Computed values

At the rev-vdW-DF2 level, Se8 Ta1 W3 in #44 shows a calculated band gap of 0.00 eV. According to N12, Al1 Be1 Ir1 Ti1 in #216 has a C44 of 162.0 GPa, a ν_H of 0.271, a longitudinal sound velocity v_l (polycrystalline) of 6.053 km s⁻¹, a v_t (polycrystal) of 3.392 km s⁻¹ and a Debye temperature derived from elastic moduli of 477.0 K. At the mBJ level, KH2PO3Se in Cm (+2.4% shear strain between [100] and [010]) (remark: doubtful) shows a m_h* (harmonic average over directions) of 3.903 m_0. According to mBEEF, Hf4 Mo1 in #12 (remark: doubtful: it includes the strain energy of another functional's geometry) has an E − E(R-3m) of 21.88 meV per atom. According to DFT (LDA), ordered Si0.375Ge0.625 in #215 has a calculated minimum direct energy gap of 0.421 eV. According to DFT-PBEsol, NiAs-type BaO in #194 (at 4 GPa) has a calculated minimum direct energy gap of 2.334 eV. Experimentally, BaO (NaCl type, Fm-3m) at ambient pressure has a smallest direct gap of 3.98 eV (single crystal, 2 K, direct gap at X point). According to DFT-PBEsol, Al1 In1 N2 Ti6 in #123 (same cell size and shape as Ti6TlInN2) has a calculated band gap of 0.00 eV. According to DFT-PBEsol, Ir8 Si1 in #139 has a lowest zone-center optical phonon frequency (negative if imaginary) of 85.60 cm-1. At the DFT (r2SCAN) level, 15R-SiC shows a m_h* (harmonic average over directions) of 0.594 m_0. Experimentally, SiC (alpha, wurtzite, P63mc) has a hole mass of 1 m_e (300 K). According to revTPSS, cubic RbMnCl3 has a magnetic moment of 0.00 μ_B/atom. According to DFT-PBEsol, Pb4MgS3Se2 in I4mm has a mean atomic volume of 25.4 Å³ per atom. At the PET-OMat-S (machine-learned potential) level, Al5 Co1 Rh2 W2 in #2 (P-1 configuration) shows a formation enthalpy of -0.45 eV per atom.